DFT results

Within PBEsol ΔSCF on r²SCAN+rVV10 geometries, an N atom (in C8H21N2Sn; bonded to 2 C and Sn, and to Zn of the surface; one of 2 alike) of the adsorbed product of the step O-H* + Sn(tBu)(NMe2)3 → O-Sn(tBu)(NMe2)2* + HNMe2 on hydroxylated wurtzite ZnO(0001) surface with 5.6 OH per nm² in bridge sites (coverage 0.92 per nm²) (remark: not checked against measurements; the slab has an unscreened polarization field; the product may have lower forms) is found to have a core-level N 1s binding-energy shift (relative to N bonded to 2 C and Sn in gaseous Sn(tBu)(NMe2)3) of -1.70 eV.
the gas-phase dissociation Mg(OH)(Me-amd)⁺ → Mg(OH)⁺ + Me-amd (Me-amd: N,N'-dimethylacetamidinato) was studied in ωB97M-V//ωB97X-D3(BJ) (remark: not checked against measurements), where its E_diss at 0 K equals 4.11 eV.